[GFN1-xTB (tight binding)] BN in P-6m2, started as WC type: DOS near EF (about ±0.2 eV) = 0.332 states/eV per atom, ⟨vF⟩ = 4.943 10⁵ m/s, energy per atom referenced to the P-6m2 structure = 2371 meV atom⁻¹
[DFT-PBEsol] α-tantalum: DOS near EF (about ±0.2 eV) = 1.305 states/eV per atom, ⟨vF⟩ = 6.148 10⁵ m/s
[rSCAN] hexagonal LaCu2 in P6/mmm: DOS near EF (about ±0.2 eV) = 0.565 states/eV per atom, ⟨vF⟩ = 5.891 10⁵ m/s
[optB88-vdW] tetragonal MoCoNiSi6 in I4mm, under 6 GPa pressure: DOS near EF (about ±0.2 eV) = 0.309 states/eV per atom
[rev-vdW-DF2] tetragonal Fe5Co3Pt2 in P4/mmm: DOS near EF (about ±0.2 eV) = 0.815 states/eV per atom, spin polarization ratio near the Fermi energy = -60.05 %, largest atomic spin magnetic moment = 2.999 Bohr magnetons
[r²SCAN+rVV10] trigonal HfNb2CN2 in P3m1: DOS near EF (about ±0.2 eV) = 0.415 states/eV per atom
[vdW-DF2] trigonal InAl2 in P-3m1 (remark: doubtful: the k-mesh, or the interpolation on it, may be too coarse): DOS near EF (about ±0.2 eV) = 0.439 states/eV per atom
[PBE+D3(BJ)] monoclinic CuCl2 (copper(II) chloride) in P2_1/c: DOS near EF (about ±0.2 eV) = 0.745 states/eV per atom
[DFT (LDA)] TiAl2 in Cmmm, -0.75% biaxial strain in the (001) plane: DOS near EF (about ±0.2 eV) = 0.416 states/eV per atom, E(ε) − E(0) = 1.430 meV atom⁻¹, average in-plane normal stress (+ tensile, − compressive) = -1.827 GPa
[DFT (LDA)] rhombohedral PdNi in R-3m, starting from the R-3m structure: DOS near EF (about ±0.2 eV) = 1.756 states/eV per atom, ⟨vF⟩ = 2.457 10⁵ m/s, spin polarization ratio near the Fermi energy = -66.89 %, largest atomic spin magnetic moment = 0.804 Bohr magnetons
[DFT-PBEsol] trigonal TaNbC2 in P3m1, using the TaNbN2 cell parameters: DOS near EF (about ±0.2 eV) = 0.677 states/eV per atom
[DFT (LDA)] VTe2, sheet (remark: doubtful): DOS near EF (about ±0.2 eV) = 0.854 states/eV per atom, spin polarization ratio near the Fermi energy = -8.54 %
[PW91] hexagonal Ti2InC in P6_3/mmc, under 6 GPa pressure: DOS near EF (about ±0.2 eV) = 0.316 states/eV per atom
[DFT-PBEsol] hexagonal BeAl in P-6m2: DOS near EF (about ±0.2 eV) = 0.388 states/eV per atom, ⟨vF⟩ = 11.48 10⁵ m/s
[LDA (VWN)] tetragonal SiSn in I-4m2: DOS near EF (about ±0.2 eV) = 0.424 states/eV per atom, ⟨vF⟩ = 12.14 10⁵ m/s
[DFT-PBEsol] tetragonal Ni2SeO in P4/mmm, under 2.5 GPa pressure: DOS near EF (about ±0.2 eV) = 0.881 states/eV per atom, ⟨vF⟩ = 4.625 10⁵ m/s
[DFT-PBEsol] trigonal TiCrSb2 in P-3m1 (remark: doubtful): DOS near EF (about ±0.2 eV) = 0.513 states/eV per atom, spin polarization ratio near the Fermi energy = -11.11 %
[DFT (LDA)] ZrTaC2 in P4/mmm, +1.6% biaxial strain in the (001) plane: DOS near EF (about ±0.2 eV) = 0.294 states/eV per atom, ⟨vF⟩ = 7.363 10⁵ m/s
[DFT-PBE] tetragonal RuCoNiSi6 in I4mm: DOS near EF (about ±0.2 eV) = 0.398 states/eV per atom
[DFT-r2SCAN] cubic LuIn3 in Pm-3m: DOS near EF (about ±0.2 eV) = 0.414 states/eV per atom
[DFT-PBE] HfPtSe10, sheet, on the lattice of HfZrSe10: DOS near EF (about ±0.2 eV) = 0.650 states/eV per atom
[DFT-PBE] Ga2Se2Te, sheet, using the Sb2Se2Te cell parameters (remark: doubtful): DOS near EF (about ±0.2 eV) = 0.490 states/eV per atom
[DFT-PBE] orthorhombic TaMo in Cmmm, +0.75% isotropic strain within the (100) plane: DOS near EF (about ±0.2 eV) = 0.736 states/eV per atom, ⟨vF⟩ = 6.433 10⁵ m/s, E(ε) − E(0) = 2.180 meV atom⁻¹, average in-plane normal stress (+ tensile, − compressive) = 2.805 GPa
[DFT (LDA)] monoclinic Co2Ag3Cu in P2/m: DOS near EF (about ±0.2 eV) = 0.937 states/eV per atom, spin polarization ratio near the Fermi energy = -67.27 %, largest atomic spin magnetic moment = 1.644 Bohr magnetons